GaGeO6Si (P2); DFT (LDA); volume 16.1 Å³ per atom